Within r2SCAN, IrRhCoTi (Pmmm) is found to have a magnetic moment of 0.00 μB per atom.
Ga₂CuRh₄Ni (P4/mmm) was studied in r2SCAN, where its magnetic moment equals 0.30 μB per atom.
Ga₂₀Ni₁₁U₄ (C2/m) was studied in r2SCAN, where its magnetic moment equals 0.00 μB per atom.
Within r2SCAN+U+rVV10, MnMgRb₂Br₆ (R3̄m) is found to have a magnetic moment of 0.00 μB per atom.
Within r2SCAN, NaTlTcF6 (P-31c) is found to have a magnetic moment of 0.00 μB per atom.
CsCl-type europium telluride was studied in r2SCAN+rVV10, where its magnetic moment equals 3.50 μB per atom.
Within r2SCAN+rVV10, ReTlLi₂Cl₈ (P1̄) is found to have a magnetic moment of 0.17 μB per atom.
Within r2SCAN+rVV10, LiIrCl6 (C2) is found to have a magnetic moment of 0.00 μB per atom.